Simulation summary

Calculations on Na2HfSe3 in C2/m with r²SCAN+rVV10 yield a crystal density of 5.49 g cm⁻³, an energy relative to competing phases of -130 meV per atom and a cohesion energy of 4.37 eV atom⁻¹.

With r2SCAN, we obtain for As2 Cu2 F2 Sr3 in R-3m, rhombohedral a crystal density of 5.22 g cm⁻³, an energy relative to competing phases of 36 meV per atom and a cohesion energy of 4.30 eV atom⁻¹.

With r2SCAN, we obtain for Be2 S4 Si1 in I-4, tetragonal a crystal density of 2.44 g cm⁻³, an energy relative to competing phases of 56 meV per atom and a cohesion energy of 4.41 eV atom⁻¹.

Calculations on Ag2 Cu1 Rb1 Te2 in C2/m, monoclinic with r²SCAN+rVV10 yield a crystal density of 6.44 g cm⁻³ and a cohesion energy of 3.12 eV atom⁻¹.

With r2SCAN, we obtain for Cd1 Mg2 in I4_1/amd, tetragonal a crystal density of 4.17 g cm⁻³, an energy relative to competing phases of 27 meV per atom, a cohesion energy of 1.56 eV atom⁻¹ and a D(EF) of 0.35 per eV per atom.

Calculations on H2 K2 Pb1 S3 in P1, triclinic with r²SCAN+rVV10 yield a crystal density of 3.38 g cm⁻³ and a cohesion energy of 3.18 eV atom⁻¹.

In the lab, Y5Si3 (P63/mcm) shows a density of 4.5 g/cm³ (D8_8). Calculations on Y5Si3 in P63/mcm with r2SCAN yield a crystal density of 4.43 g cm⁻³, an energy relative to competing phases of -54 meV per atom, a cohesion energy of 5.11 eV atom⁻¹ and a D(EF) of 0.51 per eV per atom.

Measurements on CuCl (F-43m) find a density of 4.14 g/cm³ (cubic, 298 K) and a cohesive energy of 143 kcal/mol. With r²SCAN+rVV10, we obtain for zinc-blende CuCl in F-43m, cubic a crystal density of 4.36 g cm⁻³ and a cohesion energy of 3.30 eV atom⁻¹.